At the LAK level, CsSCN (Pnma) shows a formation energy of -0.60 eV atom⁻¹. Experimentally, it has a formation enthalpy of -50 kcal/mol (298 K, thiocyanate).

At the LAK level, NaCl-type lanthanum monotelluride shows a bulk elastic modulus of 52 GPa. When LaTe (Fm-3m) is measured, the bulk modulus is 60.6 GPa.

At the revTPSS level, Rb2Cu2TiS4 (P42/mcm) shows a formation energy of -1.04 eV atom⁻¹.

According to revTPSS, BaPd(IO3)4 (P1) has a formation energy of -0.67 eV atom⁻¹.